crystal; functional; remark; result
CH on Se's site in free-standing monolayer 1T-ZrSe2; rev-vdW-DF2; -; thermodynamically stable charge state with the Fermi level at mid-gap -1 e
Ti_Mo point defect in 1L Janus MoSSe (2H), free-standing; dielectric-dependent range-separated hybrid r²SCAN; -; "thermodynamically stable charge state with the Fermi level at mid-gap -1 e; highest thermodynamically stable charge state 1 e; lowest stable charge state -2 e"
an adatom of Ni on free-standing monolayer WSe2 (2H) under 2% biaxial compression; rev-vdW-DF2; -; thermodynamically stable charge state with the Fermi level at mid-gap 0.00 e
F on As's site in free-standing monolayer arsenene (buckled honeycomb); rev-vdW-DF2; -; thermodynamically stable charge state with the Fermi level at mid-gap 0.00 e
C substituting for an outer N atom in free-standing monolayer MoSi2N4; hybrid DFT (HSE06); -; "thermodynamically stable charge state with the Fermi level at mid-gap -1 e; highest thermodynamically stable charge state 0.00 e; lowest stable charge state -1 e"
B interstitial within a freestanding 1T-HfS2 monolayer; r²SCAN+rVV10; a further charge may be stable; thermodynamically stable charge state with the Fermi level at mid-gap 1 e